Calculated properties

According to r2SCAN, C21N(001) [P-1] has an E_surf of 0.05 J/m2.
According to r2SCAN, UBi2O6(011) [Immm] has an E_surf of 0.27 J/m2.